## inward C diffusion at stepped Rh(211), 1.4 C/nm², most stable surface site → most stable subsurface site within the top 2.15 Å
BEEF-vdW + harmonic transition-state theory on rescaled rev-vdW-DF2 geometries and vibrations results
remark: the same calculation in rev-vdW-DF2 missed its lab check
log10 k (k in s⁻¹) at 200 °C: -1.9
log10 k (k in s⁻¹) at 300 °C: 0.7
log10 k (k in s⁻¹) at 400 °C: 2.5

## low-cristobalite SiO2 (101) facet terminated by single silanols at 4.9/nm², C atom (in C12H21O5Ti; bonded to 3 H and C; C-C 1.49 Å) of the adsorbed product of the step O-Ti(C5Me5)(OMe)2* + O3 → O-Ti(OMe)2(C5Me5O3)* (earlier: Ti(C5Me5)(OMe)3 binds at O-H and loses OMe as MeOH), adsorbed at an areal density of 0.61/nm²
r²SCAN+rVV10 results
remark: the product may have lower forms
minimum bond distance r_min(C–H): 1.09 Å
largest bond length d(C–H): 1.10 Å
height above the topmost non-hydrogen atom of the adsorbate-free surface: 4.6 Å

## dissociation of adsorbed N2O into adsorbed N2 and O on Mo(110) with 1.7 preadsorbed ethylbenzene molecules per nm², 1.75 nm² cell, PhEt: ethylbenzene
optB88-vdW//rev-vdW-DF2 results
remark: not checked against measurements; it may split as it lands; the search may have missed a lower arrangement of the layer
reaction energy at infinite separation of the adsorbed species: -3.21 eV

## Si-terminated C49-TiSi2(021) with one Ti atom 4.2 Å below the surface replaced by As, axes a < c < b
RPBE on rescaled rev-vdW-DF2 geometries results
remark: the same calculation in rev-vdW-DF2 missed its lab check on pure metals; the real surface would probably be partly covered by its own adatoms; reference state: metastable, as a structure with a displaced host atom lies lower
impurity segregation energy, E(this site) − E(same site type 4.5 Å deep): 0.20 eV